Computed values

DFT-PBEsol gives tetragonal Mo4IrRh3 [I4/mmm, #139] a DOS within ~0.4 eV of EF of 0.630 states/eV per atom, a polycrystalline shear modulus in the Voigt-Reuss-Hill approximation of 170.7 GPa, a VRH-averaged elastic modulus E of 432.4 GPa, a largest normal-mode wavenumber at the simulation cell's Brillouin-zone center of 234.1 cm⁻¹, an energy relative to the composition-weighted average of MoIr and MoRh in their P4/mmm forms of -3.341 meV/atom and a Poisson's ratio νH in the Hill approximation of 0.267.
hybrid DFT (HSE06) gives orthorhombic V3SnO8 [Immm, #71] an enthalpy of formation of -2.33 eV atom⁻¹.
SevenNet-l3i5 (machine-learned potential) predicts that HfAgPtPd [Pmmm] (remark: doubtful: it relaxed to a cell whose proportions differ from the given one's by over 8%; without LO-TO splitting) has an ω_max(Γ) of 172 cm⁻¹.
DD-RSH-CAM gives monoclinic KAgZnS2 [P2/c, #13] a theoretical bandgap of 3.50 eV.